Computed values

Compound	System	Functional	Remark	Mean Br-Ni ICOHP (added Br bonded to 1 Al and 2 Ni) [eV]	Mean Br-Ni bond order ICOBI (added Br bonded to 1 Al and 2 Ni)	Mean Br-Al ICOHP (added Br bonded to 1 Al and 2 Ni) [eV]	Mean Br-Al bond order ICOBI (added Br bonded to 1 Al and 2 Ni)
Br adsorbed on clean NiAl(110), coverage 4.3 nm⁻²	0.92 nm² cell	r²SCAN+rVV10	from a provisional projection	-0.89	0.16	-3.96	0.53